[r²SCAN+rVV10] HfO2, tetragonal, S.G. P42/nmc, cation sites 12.5% Y and 6.25% Mo, relaxed lattice parameters and positions (zero stress), one Hf26Y4Mo2O64 SQS, no configurational averaging (remark: this method missed its lab check; the tetragonal cell is distorted, and is tetragonal only on average): direction-averaged clamped-strain static permittivity = 29.1, minimum principal static dielectric constant (clamped, constant strain) = 23.5, ε2^S (static, ε1^S ≤ ε2^S ≤ ε3^S, principal values) = 30.1, highest principal component of the static clamped-strain permittivity = 33.6
[r²SCAN+rVV10 with PBEsol's Born charges and ε∞] perovskite BaTiO3 with 1 Sc for Ti and 1 interstitial H in 8 formula units, lowest arrangement found, stress-free, space group P1, pseudocubic axes a ≤ b ≤ c, single domain at 0 K and fixed strain (remark: this method missed its lab check; functionals disagree over twofold along one direction; the cell is polar, so this may be a frozen ferroelectric's response): directionally averaged static relative permittivity εr = 44.1, a-axis static dielectric constant = 60.6, static κ along the b axis = 42.2, εc(0) = 29.4